Relaxed structures from a DFT study of Ti on Hf's site near the interface of monoclinic HfO2(001) on amorphous SiO2

They can include metastable forms and reference structures, such as a clean host or a free molecule. Learned potentials proposed many of the starting structures, and made any amorphous part.

A periodic cell (Hf49O178Si39Ti, charge -4), relaxed in r2SCAN:
267
Lattice="11.4649 0 0 0.1224 11.5557 0 0 0 26.6217" pbc="T T T"
O 1.045 6.615 0.014
O 3.384 11.286 0.018
O 10.434 1.78 0.101
O 7.747 8.736 0.05
O 2.936 8.456 0.226
O 6.168 4.179 0.289
O 2.718 2.283 0.497
O 9.554 5.289 0.457
O 7.374 0.238 0.678
O 0.573 9.397 0.751
Hf 5.583 11.394 0.784
O 5.3 6.931 0.987
Hf 10.174 9.004 0.989
Hf 0.731 2.231 1.239
Hf 7.75 4.485 1.278
Hf 9.063 0.756 1.437
Hf 4.725 3.229 1.417
Hf 0.107 5.575 1.524
Ti 3.547 6.793 1.53
Hf 2.297 10.027 1.496
O 3.524 4.873 1.667
Hf 6.799 7.945 1.687
O 1.186 0.349 1.785
O 8.293 2.676 1.819
O 5.859 9.704 1.884
O 10.553 7.278 1.965
O 5.498 1.485 2.354
O 10.11 10.705 2.436
O 0.912 3.79 2.518
O 7.738 6.162 2.477
O 1.55 6.363 2.706
O 3.281 8.505 2.655
O 8.6 8.669 2.746
O 3.94 11.06 2.694
O 10.79 1.77 2.75
O 6.277 4.038 2.828
O 3.576 2.905 3.227
O 10.3 5.098 3.206
O 8.134 0.573 3.328
O 1.297 9.801 3.362
Hf 2.683 4.756 3.617
O 5.93 7.638 3.592
Hf 0.228 0.019 3.669
Hf 7.155 2.322 3.717
Hf 9.492 6.975 3.716
Hf 4.844 9.412 3.757
Hf 3.977 1.097 4.013
Hf 1.835 7.924 4.141
Hf 8.682 10.293 4.115
Hf 10.889 3.382 4.158
Hf 6.315 5.721 4.208
O 1.95 0.849 4.395
O 8.875 3.053 4.511
O 11.229 7.598 4.532
O 6.663 10.104 4.458
O 4.395 5.266 4.609
O 5.874 1.336 5.04
O 1.319 3.691 5.098
O 8.23 5.95 5.131
O 10.562 10.574 5.068
O 3.713 8.264 5.207
O 4.361 10.768 5.34
O 11.165 1.491 5.351
O 6.639 3.778 5.394
O 2.09 6.123 5.385
O 8.957 8.415 5.387
O 3.612 2.064 5.92
O 1.394 8.957 5.948
O 10.508 4.41 5.969
O 8.296 11.292 5.978
O 5.979 6.595 6.103
Hf 1.613 1.777 6.28
Hf 10.874 8.647 6.329
Hf 6.286 10.999 6.307
Hf 8.496 4.042 6.374
Hf 3.95 6.366 6.393
Hf 9.906 0.462 6.742
Hf 5.34 2.777 6.735
Hf 0.794 5.089 6.764
Hf 7.721 7.37 6.801
Hf 3.128 9.67 6.753
O 2.138 11.462 7.029
O 8.972 2.24 7.136
O 6.719 9.148 7.092
O 4.388 4.552 7.179
O 11.322 6.879 7.208
O 6.214 1.068 7.673
O 1.673 3.385 7.708
O 10.9 10.292 7.662
O 8.607 5.666 7.78
O 4.023 7.97 7.799
O 4.79 10.534 7.936
O 0.13 1.32 7.959
O 7.017 3.645 7.989
O 2.457 5.949 8.03
O 9.371 8.214 8.042
O 2.029 9.322 8.526
O 8.9 0.13 8.603
O 4.279 2.458 8.552
O 11.229 4.774 8.631
O 6.694 7.087 8.685
Hf 5.684 8.828 8.946
Hf 1.094 11.135 8.873
Hf 7.908 1.892 9.036
Hf 3.338 4.235 8.982
Hf 10.247 6.53 9.072
Hf 4.735 0.627 9.292
Hf 0.197 2.938 9.37
Hf 7.136 5.231 9.419
Hf 9.415 9.846 9.37
Hf 2.518 7.569 9.455
O 2.72 0.243 9.668
O 9.674 2.673 9.71
O 7.426 9.55 9.721
O 5.066 4.998 9.824
O 0.544 7.149 9.918
O 11.303 10.128 10.23
O 6.58 0.73 10.254
O 2.083 3.165 10.315
O 8.974 5.481 10.447
O 4.431 7.744 10.414
O 7.173 3.497 10.514
O 5.156 10.208 10.532
O 0.46 1.008 10.557
O 2.793 5.615 10.658
O 9.722 7.955 10.743
O 4.365 1.597 11.084
O 2.129 8.841 11.13
O 9.017 10.901 11.187
O 11.294 3.824 11.281
Hf 2.374 1.197 11.5
Hf 9.135 3.488 11.533
O 6.7 6.145 11.535
Hf 4.726 5.897 11.624
Hf 7.098 10.426 11.62
Hf 0.143 8.259 11.715
Hf 6.302 2.16 11.78
Hf 3.881 9.447 11.905
Hf 10.783 11.538 11.856
Hf 1.565 4.544 12.033
Hf 8.461 6.958 12.29
O 7.567 8.707 12.358
O 3.064 11.134 12.373
O 5.067 3.856 12.485
O 1.464 6.91 12.627
O 2.589 2.853 12.846
O 11.079 9.844 12.761
O 9.728 1.606 12.916
O 7.285 0.548 12.989
O 4.024 7.721 13.048
O 9.333 4.887 13.064
O 5.493 10.437 13.128
O 0.747 0.654 13.174
O 7.601 3.027 13.189
O 10.493 7.033 13.168
O 3.295 5.385 13.295
Si 4.074 3.039 13.483
O 4.851 1.547 13.609
Si 2.737 6.875 13.604
Si 8.297 1.647 13.679
O 0.494 4.756 13.679
Si 10.57 5.52 13.889
Si 5.089 0.017 14.237
O 8.089 6.883 14.334
O 1.652 9.814 14.306
Si 0.869 11.276 14.467
O 3.913 3.428 15.018
O 2.342 7.383 15.116
O 3.97 11.024 15.102
O 10.836 11.021 15.104
O 8.251 1.622 15.332
O 6.14 0.219 15.455
O 10.395 5.341 15.524
O 8.993 9.095 15.521
Si 1.65 8.779 15.557
O 1.552 0.4 15.741
Si 8.248 7.642 15.704
O 0.097 8.63 15.982
Si 10.377 9.751 15.995
Si 6.917 1.374 16.244
Si 2.937 11.11 16.31
Si 4.622 3.562 16.432
O 6.79 7.866 16.372
O 6.032 2.743 16.455
O 4.734 5.161 16.677
O 2.475 9.588 16.72
Si 10.25 5.837 17.037
O 9.037 6.898 16.963
O 3.567 2.977 17.512
O 10.207 10.272 17.512
O 3.44 0.312 17.595
O 0.152 6.545 17.56
O 4.594 7.7 17.628
O 7.206 0.79 17.739
Si 6.114 8.298 17.745
Si 4.202 6.136 17.854
O 6.349 9.882 17.887
O 2.628 6.007 18.126
O 10.006 4.69 18.221
Si 3.121 1.699 18.372
O 1.543 1.74 18.71
Si 7.042 11.079 18.724
Si 1.199 6.375 18.763
O 5.011 5.594 19.147
O 6.684 7.643 19.135
Si 10.072 10.584 19.067
O 10.77 0.381 19.402
O 8.48 10.704 19.402
O 1.321 7.728 19.625
O 4.023 1.748 19.703
Si 10.7 4.393 19.685
O 0.65 5.192 19.726
Si 0.403 1.48 19.834
O 10.755 9.403 19.949
O 5.947 11.359 19.883
O 11.021 2.841 19.979
Si 6.146 6.373 19.979
O 7.376 5.388 20.272
Si 0.738 8.928 20.516
O 1.83 10.139 20.452
Si 4.841 0.783 20.701
O 9.782 4.866 20.939
O 1.183 1.012 21.197
O 5.406 6.777 21.374
O 3.68 0.002 21.554
O 5.88 1.665 21.556
Si 8.3 5.015 21.55
Si 2.197 11.249 21.596
O 5.24 4.154 21.855
O 0.58 8.49 22.065
O 7.747 3.593 22.17
Si 6.24 2.995 22.386
Si 4.972 5.641 22.451
O 8.185 6.238 22.621
O 3.438 5.653 22.882
O 1.727 10.622 23.023
Si 0.814 9.308 23.461
O 5.894 5.825 23.76
O 5.967 2.578 23.921
Si 7.274 6.64 23.945
O 10.85 9.743 24.039
O 6.913 8.185 24.191
O 10.086 0.611 24.317
O 1.574 4.603 24.254
O 11.094 2.933 24.389
Si 3.066 5.163 24.399
O 1.558 8.38 24.525
O 8.276 10.282 24.454
O 3.463 1.517 24.584
O 10.604 5.477 24.702
Si 9.783 10.673 24.828
Si 4.722 2.518 24.949
O 4.052 4.004 24.957
Si 0.204 4.313 25.029
Si 11.018 1.557 25.208
O 8.064 6.045 25.213
O 3.187 6.472 25.299
Si 7.161 9.405 25.293
O 1.073 1.04 25.603
Si 9.599 6.24 25.737
O 5.889 10.299 25.684
Si 2.072 7.56 25.833
Si 2.696 1.085 25.972
O 10.015 7.749 25.962
O 5.152 1.887 26.381
O 9.882 10.734 26.432
O 0.449 4.014 26.612

A periodic cell (Hf49O178Si39Ti, charge -3, net moment 1 μB), relaxed in r2SCAN:
267
Lattice="11.4649 0 0 0.1224 11.5557 0 0 0 26.6217" pbc="T T T"
O 0.974 6.652 0.005
O 3.372 11.271 0.017
O 10.423 1.811 0.084
O 7.866 8.872 0.112
O 2.974 8.459 0.19
O 6.143 4.052 0.254
O 2.732 2.28 0.508
O 9.596 5.28 0.511
O 5.699 6.814 0.64
O 7.376 0.258 0.668
O 0.579 9.392 0.728
Hf 5.592 11.382 0.732
Hf 10.153 9.004 0.969
Hf 0.729 2.226 1.215
Hf 7.699 4.514 1.23
Ti 3.869 6.9 1.331
Hf 9.064 0.779 1.413
Hf 4.688 3.213 1.399
Hf 0.156 5.601 1.534
Hf 2.284 10.01 1.481
Hf 6.841 7.947 1.654
O 1.181 0.345 1.788
O 8.285 2.715 1.807
O 3.629 4.909 1.753
O 5.801 9.672 1.839
O 10.605 7.303 1.992
O 5.481 1.481 2.365
O 10.1 10.723 2.427
O 0.922 3.778 2.506
O 7.777 6.153 2.519
O 10.781 1.779 2.736
O 3.238 8.456 2.657
O 8.635 8.664 2.749
O 3.906 11.032 2.709
O 6.267 4.057 2.809
O 1.593 6.312 2.811
O 3.533 2.866 3.236
O 10.338 5.115 3.238
O 8.122 0.581 3.311
O 1.261 9.791 3.357
O 5.872 7.58 3.503
Hf 0.211 0.02 3.649
Hf 2.655 4.688 3.619
Hf 7.136 2.324 3.677
Hf 9.493 6.967 3.706
Hf 4.816 9.379 3.711
Hf 3.97 1.063 4.003
Hf 10.872 3.381 4.137
Hf 1.783 7.947 4.141
Hf 8.674 10.296 4.087
Hf 6.327 5.713 4.185
O 1.936 0.824 4.406
O 6.651 10.062 4.435
O 8.856 3.061 4.505
O 4.343 5.375 4.521
O 11.219 7.602 4.56
O 5.866 1.327 5.034
O 1.314 3.667 5.087
O 10.546 10.563 5.065
O 8.231 5.937 5.151
O 3.675 8.256 5.194
O 11.147 1.481 5.342
O 4.356 10.743 5.331
O 6.604 3.785 5.379
O 2.069 6.111 5.412
O 8.941 8.405 5.395
O 3.601 2.049 5.922
O 10.504 4.383 5.979
O 1.372 8.966 5.961
O 8.28 11.295 5.951
O 5.967 6.604 6.078
Hf 1.598 1.762 6.265
Hf 8.484 4.056 6.343
Hf 10.852 8.638 6.336
Hf 6.279 10.98 6.272
Hf 3.934 6.373 6.373
Hf 9.902 0.436 6.709
Hf 5.323 2.761 6.708
Hf 3.118 9.666 6.74
Hf 0.785 5.079 6.761
Hf 7.71 7.361 6.793
O 2.131 11.458 7.035
O 8.954 2.233 7.126
O 4.367 4.542 7.144
O 6.713 9.141 7.096
O 11.307 6.864 7.224
O 6.216 1.062 7.659
O 1.663 3.377 7.707
O 10.887 10.293 7.662
O 8.591 5.662 7.79
O 4.013 7.971 7.79
O 4.785 10.538 7.929
O 0.109 1.314 7.955
O 7.018 3.644 7.982
O 2.451 5.942 8.04
O 9.36 8.21 8.05
O 2.025 9.321 8.529
O 8.856 0.11 8.559
O 4.29 2.452 8.552
O 11.189 4.742 8.636
O 6.678 7.069 8.693
Hf 7.906 1.89 8.938
Hf 5.678 8.826 8.934
Hf 1.092 11.132 8.867
Hf 3.331 4.227 8.966
Hf 10.239 6.522 9.07
Hf 4.729 0.618 9.279
Hf 0.181 2.92 9.364
Hf 7.127 5.222 9.421
Hf 2.508 7.567 9.447
Hf 9.402 9.85 9.358
O 2.719 0.257 9.663
O 7.414 9.548 9.727
O 9.651 2.548 9.789
O 5.08 4.96 9.833
O 0.537 7.134 9.919
O 6.601 0.794 10.246
O 11.283 10.129 10.222
O 2.055 3.17 10.305
O 8.967 5.442 10.445
O 4.429 7.746 10.409
O 7.241 3.413 10.509
O 5.152 10.226 10.521
O 0.465 1 10.555
O 2.808 5.607 10.648
O 9.707 7.939 10.748
O 4.355 1.6 11.081
O 2.119 8.843 11.128
O 8.996 10.944 11.164
O 11.272 3.84 11.276
Hf 2.355 1.204 11.503
O 6.705 6.135 11.538
Hf 9.165 3.542 11.571
Hf 4.718 5.91 11.617
Hf 7.085 10.439 11.61
Hf 0.132 8.255 11.711
Hf 6.228 2.177 11.79
Hf 10.776 11.533 11.846
Hf 3.869 9.456 11.897
Hf 1.555 4.564 12.025
Hf 8.448 6.986 12.322
O 7.559 8.732 12.368
O 3.046 11.14 12.364
O 5.043 3.854 12.484
O 1.465 6.889 12.598
O 11.046 9.839 12.745
O 2.566 2.87 12.841
O 7.249 0.601 12.947
O 9.687 1.625 12.873
O 4.013 7.726 13.035
O 7.595 3.053 13.15
O 9.347 4.903 13.089
O 5.478 10.465 13.111
O 0.723 0.659 13.17
O 10.496 7.046 13.176
O 3.298 5.39 13.285
Si 4.037 3.07 13.505
O 4.817 1.571 13.611
Si 2.728 6.878 13.595
Si 8.272 1.673 13.673
O 0.495 4.764 13.677
Si 10.585 5.544 13.917
Si 5.06 0.031 14.235
O 8.098 6.909 14.349
O 1.625 9.821 14.294
Si 0.851 11.286 14.471
O 3.893 3.463 15.034
O 2.315 7.389 15.094
O 3.946 11.032 15.092
O 10.813 11.03 15.088
O 8.227 1.641 15.314
O 6.132 0.227 15.43
O 10.41 5.357 15.541
Si 1.627 8.785 15.548
O 8.97 9.12 15.55
O 1.535 0.405 15.74
Si 8.249 7.656 15.735
O 11.54 8.638 15.972
Si 10.364 9.771 16.007
Si 6.899 1.376 16.241
Si 2.921 11.113 16.313
O 6.011 2.74 16.446
O 6.788 7.846 16.4
Si 4.607 3.569 16.453
O 4.744 5.16 16.716
O 2.461 9.589 16.707
O 9.057 6.914 16.976
Si 10.268 5.851 17.063
O 3.546 2.972 17.515
O 10.232 10.308 17.517
O 3.432 0.312 17.59
O 0.179 6.552 17.566
O 7.202 0.787 17.726
O 4.594 7.702 17.652
Si 6.112 8.301 17.77
Si 4.216 6.137 17.895
O 6.348 9.888 17.879
O 10.017 4.709 18.244
O 2.642 5.995 18.157
Si 3.109 1.693 18.38
O 1.534 1.724 18.722
Si 7.042 11.08 18.723
Si 1.214 6.383 18.783
Si 10.077 10.594 19.08
O 5.032 5.61 19.188
O 6.684 7.668 19.167
O 10.76 0.391 19.44
O 8.481 10.703 19.393
O 1.341 7.746 19.624
O 4.021 1.746 19.7
Si 10.709 4.405 19.712
O 0.653 5.212 19.751
Si 0.403 1.484 19.862
O 10.761 9.403 19.945
O 5.951 11.365 19.88
O 11.034 2.853 19.995
Si 6.16 6.399 20.024
O 7.399 5.427 20.322
Si 0.746 8.938 20.519
O 1.831 10.154 20.458
Si 4.845 0.788 20.701
O 9.795 4.87 20.969
O 1.191 1.018 21.221
O 5.423 6.801 21.42
O 5.882 1.686 21.541
O 3.691 0.008 21.56
Si 8.317 5.018 21.594
Si 2.208 11.253 21.61
O 5.247 4.177 21.893
O 0.586 8.494 22.064
O 7.754 3.588 22.184
Si 6.244 3.001 22.392
Si 4.993 5.664 22.497
O 8.215 6.209 22.7
O 3.462 5.694 22.942
O 1.754 10.609 23.036
Si 0.845 9.291 23.466
O 5.907 5.831 23.813
O 5.969 2.552 23.92
Si 7.304 6.604 24.026
O 10.894 9.732 24.073
O 10.126 0.615 24.292
O 1.587 4.615 24.251
O 7.004 8.159 24.275
O 11.119 2.942 24.38
Si 3.082 5.152 24.435
O 1.593 8.333 24.506
O 8.319 10.303 24.451
O 3.442 1.508 24.567
O 10.606 5.466 24.715
Si 9.827 10.687 24.826
Si 4.72 2.487 24.938
O 4.055 3.975 24.975
Si 0.223 4.318 25.031
Si 11.028 1.572 25.198
O 8.071 5.97 25.296
Si 7.236 9.42 25.318
O 3.186 6.416 25.405
O 1.074 1.063 25.643
O 5.926 10.28 25.672
Si 9.62 6.208 25.776
Si 2.061 7.544 25.85
Si 2.708 1.082 25.973
O 9.996 7.731 25.974
O 5.117 1.812 26.361
O 9.929 10.772 26.432
O 0.482 4.025 26.614

A periodic cell (Hf49O178Si39Ti, charge -3, net moment 1 μB), relaxed in r2SCAN:
267
Lattice="11.4649 0 0 0.1224 11.5557 0 0 0 26.6217" pbc="T T T"
O 0.509 4.055 0.043
O 10.481 1.826 0.097
O 0.989 6.692 0.093
O 7.932 8.894 0.131
O 3.434 11.304 0.068
O 2.9 8.564 0.153
O 6.178 4.157 0.28
O 2.762 2.295 0.501
O 9.631 5.314 0.516
O 0.613 9.281 0.495
O 7.446 0.261 0.636
O 5.613 6.972 0.657
Hf 5.659 11.439 0.729
Ti 3.807 6.867 0.895
Hf 10.016 9.024 0.975
Hf 0.772 2.237 1.231
Hf 7.759 4.516 1.25
Hf 9.114 0.804 1.422
Hf 4.713 3.268 1.395
Hf 0.148 5.599 1.576
Hf 2.407 10.068 1.564
Hf 6.845 8.013 1.705
O 1.185 0.316 1.762
O 8.315 2.708 1.805
O 3.652 4.962 1.759
O 5.836 9.734 1.873
O 10.605 7.359 1.981
O 5.479 1.472 2.36
O 10.125 10.705 2.387
O 0.92 3.775 2.532
O 7.757 6.184 2.48
O 3.284 8.396 2.622
O 10.808 1.76 2.741
O 8.622 8.689 2.73
O 6.295 4.047 2.813
O 3.869 11.004 2.751
O 1.589 6.291 2.857
O 3.546 2.882 3.216
O 10.319 5.127 3.229
O 8.149 0.584 3.3
O 1.229 9.755 3.265
O 5.873 7.598 3.48
Hf 2.651 4.685 3.648
Hf 0.216 0.024 3.66
Hf 7.147 2.326 3.697
Hf 9.503 6.983 3.723
Hf 4.821 9.375 3.753
Hf 3.978 1.087 4.028
Hf 1.79 7.946 4.136
Hf 8.67 10.319 4.119
Hf 10.876 3.382 4.165
Hf 6.327 5.711 4.184
O 1.94 0.814 4.392
O 6.656 10.06 4.446
O 8.862 3.062 4.5
O 4.334 5.417 4.483
O 11.224 7.601 4.552
O 5.878 1.339 5.032
O 10.552 10.587 5.044
O 1.326 3.678 5.085
O 8.23 5.958 5.12
O 3.669 8.278 5.184
O 11.16 1.499 5.341
O 4.368 10.76 5.337
O 6.607 3.804 5.367
O 2.081 6.127 5.413
O 8.951 8.422 5.373
O 3.605 2.06 5.896
O 1.368 9.007 5.913
O 10.507 4.398 5.969
O 5.965 6.618 6.048
O 8.283 11.3 5.955
Hf 1.601 1.77 6.287
Hf 10.855 8.655 6.345
Hf 6.274 10.988 6.308
Hf 8.482 4.048 6.371
Hf 3.935 6.381 6.388
Hf 9.893 0.472 6.744
Hf 5.338 2.772 6.735
Hf 0.785 5.101 6.779
Hf 7.708 7.372 6.799
Hf 3.112 9.679 6.757
O 2.142 11.473 7.035
O 8.957 2.246 7.121
O 4.36 4.549 7.115
O 6.715 9.152 7.086
O 11.321 6.892 7.212
O 6.2 1.057 7.663
O 1.659 3.381 7.696
O 10.885 10.3 7.651
O 8.595 5.666 7.766
O 4.007 7.977 7.775
O 0.116 1.317 7.949
O 4.777 10.529 7.931
O 6.997 3.646 7.966
O 2.452 5.948 8.033
O 9.356 8.216 8.033
O 4.27 2.462 8.531
O 2.005 9.32 8.509
O 8.879 0.13 8.585
O 11.222 4.782 8.63
O 6.671 7.082 8.655
Hf 5.669 8.829 8.947
Hf 1.08 11.139 8.881
Hf 7.891 1.893 9.035
Hf 3.328 4.237 8.973
Hf 10.232 6.535 9.081
Hf 4.717 0.628 9.292
Hf 0.183 2.942 9.373
Hf 7.126 5.235 9.419
Hf 9.396 9.849 9.373
Hf 2.499 7.571 9.46
O 2.705 0.244 9.668
O 9.66 2.673 9.697
O 7.408 9.544 9.717
O 5.053 5.005 9.796
O 0.53 7.148 9.919
O 6.564 0.732 10.245
O 11.286 10.135 10.22
O 2.077 3.174 10.304
O 8.968 5.477 10.434
O 4.418 7.751 10.394
O 7.156 3.494 10.494
O 5.139 10.213 10.524
O 0.448 1.015 10.552
O 2.786 5.621 10.646
O 9.706 7.96 10.735
O 4.349 1.602 11.073
O 2.114 8.846 11.121
O 8.999 10.909 11.173
O 11.281 3.821 11.272
Hf 2.358 1.206 11.508
Hf 9.124 3.491 11.527
O 6.691 6.149 11.506
Hf 4.712 5.898 11.612
Hf 7.08 10.433 11.621
Hf 0.123 8.259 11.719
Hf 6.283 2.163 11.772
Hf 3.867 9.456 11.903
Hf 10.766 11.545 11.854
Hf 1.553 4.552 12.032
Hf 8.438 6.965 12.306
O 7.548 8.714 12.355
O 3.047 11.14 12.365
O 5.054 3.864 12.456
O 1.451 6.904 12.611
O 11.05 9.846 12.748
O 2.582 2.863 12.85
O 9.711 1.617 12.898
O 7.274 0.557 12.973
O 4.015 7.714 13.023
O 9.316 4.894 13.052
O 5.475 10.453 13.116
O 0.729 0.65 13.168
O 7.589 3.032 13.168
O 10.474 7.037 13.164
O 3.284 5.386 13.274
Si 4.071 3.064 13.483
O 4.836 1.563 13.607
Si 2.725 6.875 13.59
Si 8.284 1.654 13.673
O 0.475 4.758 13.666
Si 10.551 5.521 13.886
Si 5.072 0.028 14.236
O 8.056 6.889 14.335
O 1.631 9.808 14.289
Si 0.85 11.271 14.465
O 3.96 3.501 15.005
O 2.33 7.38 15.096
O 3.951 11.031 15.09
O 10.816 11.012 15.096
O 8.239 1.626 15.32
O 6.133 0.218 15.443
O 10.375 5.337 15.513
Si 1.631 8.772 15.542
O 8.972 9.089 15.514
O 1.534 0.392 15.734
Si 8.223 7.641 15.716
O 11.544 8.617 15.96
Si 10.358 9.74 15.991
Si 6.913 1.365 16.243
Si 2.919 11.101 16.303
Si 4.628 3.563 16.446
O 6.776 7.863 16.404
O 6.025 2.725 16.468
O 2.46 9.577 16.702
O 4.778 5.142 16.77
Si 10.235 5.829 17.032
O 9.023 6.891 16.959
O 3.526 2.954 17.462
O 0.139 6.536 17.547
O 10.197 10.245 17.511
O 3.417 0.295 17.591
O 4.574 7.696 17.644
O 7.22 0.774 17.728
Si 6.088 8.304 17.772
Si 4.193 6.135 17.907
O 6.316 9.891 17.892
O 2.61 5.986 18.107
O 9.991 4.678 18.207
Si 3.083 1.692 18.344
O 1.506 1.732 18.682
Si 1.186 6.36 18.749
Si 7.033 11.078 18.726
Si 10.058 10.566 19.066
O 6.639 7.678 19.183
O 4.946 5.653 19.257
O 10.746 0.37 19.39
O 8.466 10.68 19.401
O 1.317 7.715 19.608
O 3.983 1.76 19.673
Si 10.685 4.383 19.671
O 0.636 5.178 19.711
Si 0.377 1.472 19.817
O 5.945 11.393 19.882
O 10.996 2.831 19.973
O 10.753 9.395 19.953
Si 6.109 6.426 20.06
O 7.35 5.445 20.325
O 1.833 10.128 20.439
Si 0.742 8.916 20.5
Si 4.818 0.816 20.675
O 9.77 4.868 20.921
O 1.166 1.002 21.175
O 3.671 0.023 21.538
O 5.833 1.748 21.503
O 5.426 6.829 21.483
Si 8.306 5.035 21.564
Si 2.192 11.249 21.573
O 5.196 4.215 21.997
O 0.599 8.47 22.053
O 7.73 3.618 22.167
Si 6.224 3.026 22.392
Si 4.999 5.718 22.593
O 8.269 6.232 22.675
O 1.722 10.621 23.007
O 3.517 5.853 23.144
Si 0.774 9.329 23.423
O 6.039 2.482 23.908
O 5.993 5.85 23.856
O 10.786 9.803 23.921
Si 7.382 6.63 24.008
O 10.134 0.688 24.308
O 1.692 4.649 24.347
O 7.094 8.189 24.279
O 11.207 2.982 24.408
O 8.288 10.408 24.487
O 3.517 1.446 24.586
Si 3.182 5.199 24.619
O 1.392 8.432 24.602
O 10.688 5.496 24.737
Si 9.82 10.752 24.795
Si 4.788 2.447 24.923
O 4.139 3.913 24.932
Si 0.312 4.356 25.067
Si 11.082 1.606 25.204
O 8.144 6.011 25.287
Si 7.265 9.447 25.323
O 1.117 1.052 25.635
O 5.939 10.252 25.714
O 3.364 6.243 25.756
Si 9.684 6.23 25.773
Si 2.745 1.085 25.979
O 10.061 7.763 25.958
Si 1.425 8.152 26.206
O 5.2 1.843 26.378
O 9.999 10.762 26.402
